Calculated properties

* (101) facet of anatase TiO₂, fluorinated with 10.3 F per nm², top Ti atom (originally bonded to 4 O and 2 F) carrying 2 Cl (the surface has 2 F fewer), 1.16 nm² cell: r2SCAN+rVV10 (remark: a state may be metastable) q_Bader(Ti) 2.26 e, sum of the Bader charges of the ligands -1.04 e, distance the Ti atom is displaced outwards 0.08 angstrom, shortest titanium–surface bond length 1.93 angstrom, number of bonds still linking the Ti atom to the surface 4
* h-BN (space group #194), Tiᵢ defect: r2SCAN+rVV10 net atomic charge of Ti from Bader analysis, defect charge state +2 1.57 e, net atomic charge of Ti from Bader analysis, defect charge state +1 1.18 e, net atomic charge of Ti from Bader analysis, defect charge state 0 1.05 e, net atomic charge of Ti from Bader analysis, defect charge state -1 0.94 e